Calculated properties

DFT (LDA) predicts that CsRb2WO3F3 (#146) has a formation energy referenced to the R3 phases of Rb3WO3F3 and Cs3WO3F3 of -9.635 meV/atom.